Calculated properties

Crystal & Symmetry & Case & Method & Remark & Result \\
\hline
vanadium carbide (VC) & #225 & B bound to the C vacancy, B coordinated by 6 V & r²SCAN & not checked against measurements; run without spin, though r2SCAN would give the crystal moments & binding energy Eb between the vacancy and the B interstitial (zero-point vibrations omitted, positive if binding is favourable) 1.00 eV; Eb of interstitial B to the vacancy (with ZPE, Eb > 0 for attraction) 1.00 eV \\
tantalum nitride (TaN) & #189 & B bound to the Ta vacancy, most stable of the nonequivalent Ta vacancy sites, B neighboring 2 N & RPBE on rescaled r2SCAN geometries & not checked against measurements; includes the vacancy's move to another kind of site & binding energy Eb between the vacancy and the B interstitial (zero-point vibrations omitted, positive if binding is favourable) 1.85 eV; vacancy trap binding energy for the boron interstitial (attraction positive, r2SCAN ZPVE included) 1.87 eV \\